Calculations on a short-circuited Mo(110)/Hf0.5Zr0.5O2(001)/Mo(110) capacitor with a polar Pca2_1 film (8 cation planes thick, ordered alloy, bcc Mo strained to fit the film, abrupt single-domain model, polarization counted from cubic fluorite, with 1/2 O removed and 1/2 N added for each outermost cation at its top interface, at the bottom electrode) with TASK on r²SCAN+rVV10 geometries (remark: the same calculation in r2SCAN+rVV10 missed its lab check; includes any change in the interface's bonding) yield a change in the electron barrier on polarization switching (pointing away from the electrode minus toward it) of 0.19 eV.
With PBEsol with a finer k-mesh on r²SCAN+rVV10 geometries, we obtain for a short-circuited Ir(111)/ZrO2(001)/Ir(111) capacitor with a polar Pca2_1 film (8 cation layers, mismatch taken up by straining the fcc Ir, abrupt interfaces, no domain walls, P = 0 taken at cubic fluorite) (remark: the same calculation in r2SCAN+rVV10 missed its lab check; the electrode is strained by up to 6.2%; includes any change in the interface's bonding) a change in the electron barrier on polarization switching (pointing away from the electrode minus toward it) of 0.27 eV.
With TASK on r²SCAN+rVV10 geometries, we obtain for a wurtzite AlN(0001) capacitor with short-circuited Al(001) electrodes (8-cation-layer film, fcc Al electrodes strained to the film's lattice, monodomain, sharp interfaces) (remark: the same calculation in r2SCAN+rVV10 missed its lab check; an electrode reconstructed; includes any change in the interface's bonding) a change in the electron barrier on polarization switching (pointing away from the electrode minus toward it) of -0.10 eV.
With PBEsol with a finer k-mesh on r²SCAN+rVV10 geometries, we obtain for an orthorhombic (Pca2_1) Hf0.5Zr0.5O2(001) ferroelectric capacitor with Ti-terminated TiN(111) electrodes at zero bias (8 cation planes thick, ordered alloy, rock-salt TiN strained to fit the film, abrupt single-domain model, polarization counted from cubic fluorite, with 1 O removed for each outermost cation at its top interface, at the bottom electrode) (remark: the same calculation in r2SCAN+rVV10 missed its lab check; a band edge is near the Fermi level in r2SCAN+rVV10, so carriers may spill into the film; includes any change in the interface's bonding) a change in the electron barrier on polarization switching (pointing away from the electrode minus toward it) of 0.25 eV.
Calculations on a wurtzite Al0.86Sc0.14N(0001) capacitor with short-circuited Mo(111) electrodes (8 cation layers, cation-ordered alloy with the minority species in zigzag chains, body-centered cubic Mo strained into lattice match with the film, sharp-interface monodomain model) with LDA on r²SCAN+rVV10 geometries (remark: the same calculation in r2SCAN+rVV10 missed its lab check; the electrode is strained by up to 5.8%; includes any change in the interface's bonding) yield a change in the electron barrier on polarization switching (pointing away from the electrode minus toward it) of 0.25 eV.
Calculations on a shorted capacitor of polar (Pca21) HfO2 (111) between N-ended VN(111) electrodes (6 cation planes thick, rock-salt VN strained to fit the film, abrupt single-domain model, polarization counted from cubic fluorite) with RPBE on r²SCAN+rVV10 geometries (remark: the same calculation in r2SCAN+rVV10 missed its lab check; the electrode is strained by up to 7.3%; an electrode reconstructed; sensitive to the k-mesh; sensitive to spin; includes any change in the interface's bonding) yield a change in the electron barrier on polarization switching (pointing away from the electrode minus toward it) of -0.20 eV.
Calculations on ferroelectric t-PbTiO3(001) (P4mm) between (001)-oriented platinum plates with no voltage across them (17 cation planes thick, ending in PbO, fcc Pt strained to fit the film, abrupt single-domain model) with r²SCAN+rVV10 (remark: this method missed its lab check; includes any change in the interface's bonding) yield a change in the electron barrier on polarization switching (pointing away from the electrode minus toward it) of 0.40 eV, a change in the electron barrier on polarization switching (pointing away from the electrode minus toward it, scaled to a thick film) of 0.42 eV and an effective screening length of 0.020 Å.
With r²SCAN+rVV10, we obtain for a shorted capacitor of tetragonal (P4mm) KNbO3 (001) between RuO2-ended SrRuO3(001) electrodes (17 cation planes thick, ending in KO, cubic perovskite SrRuO3 strained to fit the film, abrupt single-domain model) (remark: this method missed its lab check; sensitive to spin; includes any change in the interface's bonding) a change in the electron barrier on polarization switching (pointing away from the electrode minus toward it) of 0.86 eV, a change in the electron barrier on polarization switching (pointing away from the electrode minus toward it, scaled to a thick film) of 1.29 eV and an effective screening length of 0.151 Å.
Calculations on a shorted capacitor of tetragonal (P4mm) PbTiO3 (001) between TiN(001) electrodes (17 cation planes thick, ending in PbO, rock-salt TiN strained to fit the film, abrupt single-domain model) with RPBE on r²SCAN+rVV10 geometries (remark: the same calculation in r2SCAN+rVV10 missed its lab check; the electrode is strained by up to 8.1%; carriers spilled into the film in r2SCAN+rVV10, so barriers and fields reflect a pinned band edge, not the interface; includes any change in the interface's bonding) yield a change in the electron barrier on polarization switching (pointing away from the electrode minus toward it) of -0.05 eV.
Calculations on a shorted capacitor of polar (Pca21) Hf0.5Zr0.5O2 (111) between Ru(0001) electrodes (6 cation planes thick, ordered alloy, hcp Ru strained to fit the film, abrupt single-domain model, polarization counted from cubic fluorite, with 1/2 O added for each outermost cation at its top interface, at the top electrode) with LDA on r²SCAN+rVV10 geometries (remark: the same calculation in r2SCAN+rVV10 missed its lab check; includes any change in the interface's bonding) yield a change in the electron barrier on polarization switching (pointing away from the electrode minus toward it) of -0.11 eV.
Calculations on the NiSi2(111)/Pca2_1-HfO2(111)/NiSi2(111) junction in short circuit with Si termination of both electrodes (monodomain ferroelectric 6 cation layers thick, NiSi2 (CaF2 structure) constrained to its in-plane lattice, abrupt interfaces, polarization with respect to Fm-3m fluorite) with PBEsol with a finer k-mesh on r²SCAN+rVV10 geometries (remark: the same calculation in r2SCAN+rVV10 missed its lab check; the electrode is strained by up to 6.5%; includes any change in the interface's bonding) yield a change in the electron barrier on polarization switching (pointing away from the electrode minus toward it) of -0.40 eV.
Calculations on a wurtzite Al0.67Sc0.33N(0001) capacitor with short-circuited Pt(111) electrodes (8 cation planes thick, ordered alloy with zigzag chains of the rarer cation, fcc Pt strained to fit the film, abrupt single-domain model, with 1/3 N added for each outermost cation at its top interface, at the top electrode) with spin-polarized r²SCAN+rVV10 on geometries relaxed without spin (remark: the same calculation in r2SCAN+rVV10 missed its lab check; includes any change in the interface's bonding) yield a change in the electron barrier on polarization switching (pointing away from the electrode minus toward it) of 0.09 eV.
With TASK on r²SCAN+rVV10 geometries, we obtain for a wurtzite Al0.67Sc0.33N(0001) capacitor with short-circuited Al(111) electrodes (8 cation planes thick, ordered alloy with zigzag chains of the rarer cation, fcc Al strained to fit the film, abrupt single-domain model, with 1/3 N added for each outermost cation at its top interface, at the bottom electrode) (remark: the same calculation in r2SCAN+rVV10 missed its lab check; an electrode reconstructed; includes any change in the interface's bonding) a change in the electron barrier on polarization switching (pointing away from the electrode minus toward it) of -0.38 eV.
Calculations on an orthorhombic (Pca2_1) Hf0.5Zr0.5O2(001) ferroelectric capacitor with N-terminated WN(0001) electrodes at zero bias (thickness = 8 cation planes, ordered alloy configuration, misfit strain applied to the NiAs-type WN electrodes, abrupt interfaces and a single domain assumed, polarization w.r.t. nonpolar cubic fluorite) with PBEsol on r²SCAN+rVV10 geometries (remark: the same calculation in r2SCAN+rVV10 missed its lab check; the electrode is strained by up to 7.2%; the relaxation didn't fully converge; an electrode reconstructed; includes any change in the interface's bonding) yield a change in the electron barrier on polarization switching (pointing away from the electrode minus toward it) of -1.35 eV.
With RPBE on r²SCAN+rVV10 geometries, we obtain for a shorted capacitor of polar (Pca21) HfO2 (001) between N-ended ZrN(111) electrodes (8 cation planes thick, rock-salt ZrN strained to fit the film, abrupt single-domain model, polarization counted from cubic fluorite) (remark: the same calculation in r2SCAN+rVV10 missed its lab check; the electrode is strained by up to 6.9%; an electrode reconstructed; includes any change in the interface's bonding) a change in the electron barrier on polarization switching (pointing away from the electrode minus toward it) of -1.15 eV.
Calculations on a shorted MFM stack of IrAl(110)/o-ZrO2(001) (Pca21)/IrAl(110) (8 cation layers thick, CsCl-type IrAl strained to match the film, abrupt interfaces, single domain, polarization referenced to cubic fluorite) with LDA on r²SCAN+rVV10 geometries (remark: the same calculation in r2SCAN+rVV10 missed its lab check; sensitive to the k-mesh; includes any change in the interface's bonding) yield a change in the electron barrier on polarization switching (pointing away from the electrode minus toward it) of -0.11 eV.
Calculations on the CoSi2(001)/Pca2_1-Hf0.5Zr0.5O2(001)/CoSi2(001) junction in short circuit with Si termination of both electrodes (film: 8 cation layers of ordered alloy, electrodes: fluorite-type CoSi2 strained to film, model: abrupt and single-domain, polarization reference: cubic fluorite) with PBEsol with a finer k-mesh on r²SCAN+rVV10 geometries (remark: the same calculation in r2SCAN+rVV10 missed its lab check; the electrode is strained by up to 5.1%; includes any change in the interface's bonding) yield a change in the electron barrier on polarization switching (pointing away from the electrode minus toward it) of 0.07 eV.
With PBEsol with a finer k-mesh on r²SCAN+rVV10 geometries, we obtain for an orthorhombic (Pca2_1) ZrO2(001) ferroelectric capacitor with W-terminated WN(0001) electrodes at zero bias (8 cation layers thick, NiAs-type WN strained to match the film, abrupt interfaces, single domain, polarization referenced to cubic fluorite) (remark: the same calculation in r2SCAN+rVV10 missed its lab check; the electrode is strained by up to 6.8%; includes any change in the interface's bonding) a change in the electron barrier on polarization switching (pointing away from the electrode minus toward it) of 0.04 eV.
With TASK on r²SCAN+rVV10 geometries, we obtain for a short-circuited NbN(111)/Al0.67Sc0.33N(0001)/NbN(111) capacitor with a wurtzite film and N-terminated electrodes (8 cation planes in the film, cation-ordered with zigzag chains of the minority species, lattice mismatch taken up by straining the rock-salt NbN, sharp-interface monodomain model) (remark: the same calculation in r2SCAN+rVV10 missed its lab check; the electrode is strained by up to 5.0%; an electrode reconstructed; includes any change in the interface's bonding) a change in the electron barrier on polarization switching (pointing away from the electrode minus toward it) of 0.10 eV.
With LDA on r²SCAN+rVV10 geometries, we obtain for a wurtzite Al0.86Sc0.14N(0001) capacitor with Ru(0001) electrodes under short-circuit boundary conditions (monodomain film with 8 cation planes and abrupt contacts, chemically ordered with the minority cation in zigzag chains, lattice mismatch taken up by straining the hcp Ru) (remark: the same calculation in r2SCAN+rVV10 missed its lab check; includes any change in the interface's bonding) a change in the electron barrier on polarization switching (pointing away from the electrode minus toward it) of -0.30 eV.
With TASK on r²SCAN+rVV10 geometries, we obtain for a short-circuited TiN(111)/AlN(0001)/TiN(111) capacitor with a wurtzite film and Ti-terminated electrodes (MFM stack with abrupt interfaces, single-domain FE of 16 cation layers, rock-salt-phase TiN strained to the FE lattice) (remark: the same calculation in r2SCAN+rVV10 missed its lab check; sensitive to spin; includes any change in the interface's bonding) a change in the electron barrier on polarization switching (pointing away from the electrode minus toward it) of -0.54 eV.
Calculations on a SrRuO3/t-PbTiO3 (P4mm)/SrRuO3 (001) junction with RuO2-terminated electrodes at zero bias (short circuit) (PbO-terminated film of 25 cation planes, cubic perovskite SrRuO3 electrodes coherently strained to the film, sharp interfaces, monodomain) with RPBE on r²SCAN+rVV10 geometries (remark: the same calculation in r2SCAN+rVV10 missed its lab check; carriers spilled into the film in r2SCAN+rVV10, so barriers and fields reflect a pinned band edge, not the interface; includes any change in the interface's bonding) yield a change in the electron barrier on polarization switching (pointing away from the electrode minus toward it) of 1.25 eV.
With r²SCAN+rVV10, we obtain for a SrRuO3/t-BaTiO3 (P4mm)/SrRuO3 (001) junction with SrO-terminated electrodes at zero bias (short circuit) (17-cation-layer film, TiO2 termination, biaxial epitaxial strain of -2%, SrRuO3 (cubic perovskite) strained to the film lattice, abrupt monodomain model) (remark: this method missed its lab check; sensitive to spin; a band edge is near the Fermi level in r2SCAN+rVV10, so carriers may spill into the film; includes any change in the interface's bonding) a change in the electron barrier on polarization switching (pointing away from the electrode minus toward it) of 1.24 eV, a change in the electron barrier on polarization switching (pointing away from the electrode minus toward it, scaled to a thick film) of 1.68 eV and an effective screening length of 0.166 Å.
Calculations on ferroelectric t-PbTiO3(001) (P4mm) between (001)-oriented chromium plates with no voltage across them (17 cation-containing layers, TiO2 facing the electrodes, body-centred cubic Cr strained into registry with the film, atomically abrupt, monodomain) with LDA on r²SCAN+rVV10 geometries (remark: the same calculation in r2SCAN+rVV10 missed its lab check; carriers spilled into the film in r2SCAN+rVV10, so barriers and fields reflect a pinned band edge, not the interface; includes any change in the interface's bonding) yield a change in the electron barrier on polarization switching (pointing away from the electrode minus toward it) of 0.44 eV.
Calculations on a shorted capacitor of polar (Pca21) Hf0.5Zr0.5O2 (001) between Ta-ended TaN(111) electrodes (8 cation planes thick, ordered alloy, rock-salt TaN strained to fit the film, abrupt single-domain model, polarization counted from cubic fluorite) with RPBE on r²SCAN+rVV10 geometries (remark: the same calculation in r2SCAN+rVV10 missed its lab check; an electrode reconstructed; includes any change in the interface's bonding) yield a change in the electron barrier on polarization switching (pointing away from the electrode minus toward it) of -0.60 eV.
With TASK on r²SCAN+rVV10 geometries, we obtain for ferroelectric t-BaTiO3(001) (P4mm) between (001)-oriented palladium plates with no voltage across them (17 cation planes thick, ending in TiO2, fcc Pd strained to fit the film, abrupt single-domain model) (remark: the same calculation in r2SCAN+rVV10 missed its lab check; carriers spilled into the film in r2SCAN+rVV10, so barriers and fields reflect a pinned band edge, not the interface; includes any change in the interface's bonding) a change in the electron barrier on polarization switching (pointing away from the electrode minus toward it) of 0.78 eV.
With r²SCAN+rVV10, we obtain for a shorted MFM stack of VN(110)/o-Hf0.5Zr0.5O2(001) (Pca21)/VN(110) (8 cation planes thick, ordered alloy, rock-salt VN strained to fit the film, single domain, polarization counted from cubic fluorite) (remark: this method missed its lab check; the electrode is strained by up to 6.4%; an electrode reconstructed; an interface reacted; includes any change in the interface's bonding) a change in the electron barrier on polarization switching (pointing away from the electrode minus toward it) of 0.33 eV, a change in the electron barrier on polarization switching (pointing away from the electrode minus toward it, scaled to a thick film) of 0.35 eV and an effective screening length of 0.028 Å.
Calculations on a short-circuited W(110)/Hf0.5Zr0.5O2(001)/W(110) capacitor with a polar Pca2_1 film (8 cation planes thick, ordered alloy, bcc W strained to fit the film, abrupt single-domain model, polarization counted from cubic fluorite, with 1/2 H added for each outermost cation at its top interface, at the bottom electrode) with r²SCAN+rVV10 (remark: this method missed its lab check; includes any change in the interface's bonding) yield a change in the electron barrier on polarization switching (pointing away from the electrode minus toward it) of -0.31 eV, a change in the electron barrier on polarization switching (pointing away from the electrode minus toward it, scaled to a thick film) of -0.30 eV and an effective screening length of -0.024 Å.
Calculations on a NiAl(001)/KNbO3(001)/NiAl(001) capacitor (P4mm film, Ni-terminated electrodes) under short-circuit boundary conditions (17-cation-layer film, NbO2 termination, CsCl-structured NiAl strained to the film lattice, abrupt monodomain model) with r²SCAN+rVV10 (remark: this method missed its lab check; sensitive to the k-mesh; carriers spilled into the film in r2SCAN+rVV10, so barriers and fields reflect a pinned band edge, not the interface; includes any change in the interface's bonding) yield a change in the electron barrier on polarization switching (pointing away from the electrode minus toward it) of 0.40 eV, a change in the electron barrier on polarization switching (pointing away from the electrode minus toward it, scaled to a thick film) of 0.50 eV and an effective screening length of 0.059 Å.
With PBEsol with a finer k-mesh on r²SCAN+rVV10 geometries, we obtain for a short-circuited TaC(111)/AlN(0001)/TaC(111) capacitor with a wurtzite film and C-terminated electrodes (MFM stack with abrupt interfaces, single-domain FE of 8 cation layers, rock-salt-phase TaC strained to the FE lattice) (remark: the same calculation in r2SCAN+rVV10 missed its lab check; includes any change in the interface's bonding) a change in the electron barrier on polarization switching (pointing away from the electrode minus toward it) of -1.58 eV.
Calculations on a wurtzite AlN(0001) capacitor with short-circuited Cu(111) electrodes (8-cation-layer film, fcc Cu electrodes strained to the film's lattice, monodomain, sharp interfaces) with PBEsol with a finer k-mesh on r²SCAN+rVV10 geometries (remark: the same calculation in r2SCAN+rVV10 missed its lab check; includes any change in the interface's bonding) yield a change in the electron barrier on polarization switching (pointing away from the electrode minus toward it) of 0.40 eV.
Calculations on a shorted capacitor of polar (Pca21) HfO2 (001) between O-ended IrO2(100) electrodes (8 cation planes thick, rutile IrO2 strained to fit the film, abrupt single-domain model, polarization counted from cubic fluorite) with RPBE on r²SCAN+rVV10 geometries (remark: the same calculation in r2SCAN+rVV10 missed its lab check; the electrode is strained by up to 5.1%; includes any change in the interface's bonding) yield a change in the electron barrier on polarization switching (pointing away from the electrode minus toward it) of 1.79 eV.